{"formula": "polar orthorhombic (space group No. 29) ZrO2 co-substituted with La (12.5% of cation sites) and Si (6.25% of cation sites) plus compensating O-site vacancies (3.12% of O sites)", "case": "zero stress, single Zr26La4Si2O62 SQS, single domain, axis 1 ∥ long axis, axis 3 ∥ P (fluorite reference)", "xc": "r2SCAN+rVV10", "remark": "not checked against measurements; the polar phase is strongly distorted; functionals disagree widely", "piezoelectric coefficient d33 [pm/V]": -1.7, "piezoelectric strain coefficient d33,f of a laterally clamped film, along c [pm/V]": -3.62}